CdCuAl₄O₈ in F4̄3m | PBE (remark: doubtful) | electronic density of states near the Fermi level (within about 0.4 eV) 0.244 states/eV per atom | degree of spin polarisation around E_F -76.85 %
CoCu in P3̄m1, (101̄0) slab, slab thickness = 6.5 Å | RPBE | net spin moment 0.8 μB per atom